DFT results

| Compound | Case | Functional | CRTA Seebeck coefficient α at a p-type carrier density of 10²⁰ cm⁻³ and 300 K [μV/K] |
|---|---|---|---|
| chalcopyrite MgSnAs2 | temperature: 300, doping: 20 | a constant relaxation time in r2SCAN with spin-orbit coupling | 132 |